Within optB88-vdW, AsPdSb in Pmn2_1 (+1.6% biaxial strain in the (001) plane) (remark: without LO-TO splitting) is found to have a highest optical phonon frequency at Γ of 207 cm⁻¹.
Nb3Rh in Pm-3n was studied in DFT-PBEsol (remark: without LO-TO splitting), where its highest optical phonon frequency at Γ equals 284 cm⁻¹.
BaCdCl2O2Pb in Cm (on the lattice of SrPbCdO2Cl2) was studied in DFT (r2SCAN) (remark: without LO-TO splitting), where its highest optical phonon frequency at Γ equals 538 cm⁻¹.
A15 AuNb3 (+1.5% biaxial strain in the (111) plane) was studied in DFT-PBEsol (remark: without LO-TO splitting), where its highest optical phonon frequency at Γ equals 231 cm⁻¹.
AsGa2In2N3 in Pmm2 was studied in PET-OMAD-S (machine-learned potential) (remark: without LO-TO splitting), where its highest optical phonon frequency at Γ equals 556 cm⁻¹.
MgRhZr2 in P4mm (at 6 GPa) was studied in CHGNet 0.3.0 (machine-learned potential) (remark: without LO-TO splitting), where its highest optical phonon frequency at Γ equals 249 cm⁻¹.
Au4Nb in I4/m (-1.6% uniaxial strain along [001]) was studied in PET-OMat-S (machine-learned potential) (remark: without LO-TO splitting), where its highest optical phonon frequency at Γ equals 154 cm⁻¹.
Al5P3BiSb in R3m (+1.8% shear strain between [1-100] and [0001]) was studied in DFT (r2SCAN) (remark: without LO-TO splitting), where its highest optical phonon frequency at Γ equals 443 cm⁻¹.